The (110) surface of MoB4 in Immm (15.2 Å film) was studied in revPBE, where its E_vac − EF equals 4.95 eV.
Within PBE+D3(BJ), In3AlGa2S3Se3 in Cm is found to have an average distance between Ga and its 4 nearest neighbours of 2.504 angstrom and an average distance between Al and its 4 nearest neighbours of 2.462 angstrom.